Simulation summary

Within hybrid DFT (HSE06), the (100) surface of Pd3AsSe (C2/m) (15.3 Å film) (remark: doubtful: it includes the strain energy of another functional's geometry) is found to have a surface energy γ of 0.4 J m⁻². Within r2SCAN+SOC, a trigonal La$_2$AgIn$_3$(11$\bar{2}$0) slab (P3m1, trigonal) (t$_{film}$ = 7.3 Å) is found to have an electronic density of states near the Fermi level (within about 0.2 eV) of 0.868 states/eV per atom. Within DFT (r2SCAN), the (100) surface of Hf2ZrNbN4 (I-4m2) (4.5 Å film) is found to have an electronic density of states near the Fermi level (within about 0.2 eV) of 0.447 states/eV per atom. In4AlGaTe2Se4 (Cm) was studied in rev-vdW-DF2, where its calculated band gap equals 0.3 eV. Tl2ZnF4 (I4/mmm) was studied in PET-MAD-S 1.6 (machine-learned potential), where its lowest ω$_{opt}$(Γ) (< 0 if imaginary) equals 36.43 cm⁻¹. A Br-on-Se substitution (next to 2 Au and 1 Mn) in monoclinic MnAuSe$_4$ (P2/m, monoclinic) (12.5% Br doping) was studied in DFT (PBEsol), where its electronic density of states near the Fermi level (within about 0.4 eV) equals 0.450 states/eV per atom, its degree of spin polarisation around E$_F$ equals -27.85 %, its total spin moment m$_s$ of the cell equals 3.705 μB and its maximum site-projected spin moment equals 2.374 μB. Within DFT (r2SCAN), CsInBr3 (I4/mmm) is found to have a lattice parameter a of 8.149 Å and a lattice parameter c of 11.53 Å. A neutral Se vacancy (site 4 of 4) in monoclinic MgZn$_4$Se$_4$Te (Cm, monoclinic) (pure-element reservoirs, 30-atom supercell) was studied in DFT (PBEsol), where its E$_f$ equals 3.6 eV. A neutral Sn vacancy in monoclinic SnPtO$_4$ (P2/m, monoclinic) (supercell size: 24 atoms) was studied in DD-RSH-CAM (remark: doubtful), where its total spin moment m$_s$ of the cell equals 4 μB. A neutral Cu-on-W antisite (next to 4 Ag and 8 Al) in W2Ag2CuAl3 (P4mm) (32-atom cell, from the pure elements) was studied in r2SCAN+SOC (remark: doubtful: it includes the strain energy of another functional's geometry), where its E$_f$ equals -0.9 eV. Within PET-OMat-S (machine-learned potential), monoclinic Hf$_3$ZrZn$_2$In$_5$ (Pm, monoclinic) is found to have a bulk modulus K of 89 GPa. monoclinic Sr$_2$Zn$_2$In$_3$Ga$_3$ (C2, monoclinic) was studied in r2SCAN+SOC, where its formation energy per atom equals -0.4 eV/atom. hexagonal HfTiPd$_4$Al$_2$ (P$\bar{6}$m2, hexagonal) was studied in PET-MAD-S 1.6 (machine-learned potential) (remark: without LO-TO splitting), where its maximum zone-center phonon frequency (no LO-TO splitting) equals 331 cm⁻¹. monoclinic InGa$_5$Te$_3$Se$_3$ (Cm, monoclinic) was studied in r2SCAN+D3(BJ), where its volume equals 29 Å3/atom. Within r2SCAN+D3(BJ)-ATM, a tetragonal Pd$_4$Ag$_3$(101) slab (I4/mmm, tetragonal) (t$_{film}$ = 8.3 Å) is found to have a work function of 4.5 eV. Within r2SCAN+SOC, Nb4AlC3 (P63/mmc) is found to have an electronic density of states near the Fermi level (within about 0.4 eV) of 0.308 states/eV per atom. Within HISS, a neutral Cr vacancy (6-fold site) in tetragonal MgCr$_5$S$_8$ (I$\bar{4}$m2, tetragonal) (supercell size: 28 atoms) is found to have a total spin moment m$_s$ of the cell of 26 μB and a maximum site-projected spin moment of 3.065 μB. Within r2SCAN+rVV10, ZrNbSe3Te (Pm) is found to have a formation energy per atom of -1.1 eV/atom. a B2 OsAl(110) slab (t$_{film}$ = 6.4 Å) was studied in DFT (r2SCAN), where its electronic density of states near the Fermi level (within about 0.2 eV) equals 0.908 states/eV per atom. Within hybrid DFT (HSE06), rhombohedral zirconium dibromide (R$\bar{3}$, rhombohedral) (remark: doubtful: the cells may differ in a second way, such as a distortion that only some of them made, so their differences needn't come from the stated change) is found to have a calculated band gap of 0.0 eV. monoclinic InB$_4$Sb$_5$ (Cm, monoclinic) was studied in HISS, where its electronic density of states near the Fermi level (within about 0.4 eV) equals 0.070 states/eV per atom. Cs3K3Te2SSe3 (R3) was studied in hybrid DFT (HSE06), where its calculated band gap equals 1.7 eV. Within OFR2, the (100) surface of LaRuIrGa2 (I-4m2) (8.7 Å film) (remark: doubtful: it includes the strain energy of another functional's geometry) is found to have a surface energy γ of 1.8 J m⁻². Within DFT (r2SCAN), monoclinic Fe$_3$CoPtNi$_5$ (Pm, monoclinic) (remark: doubtful: it includes the strain energy of another functional's geometry) is found to have a formation energy per atom of -0.1 eV/atom.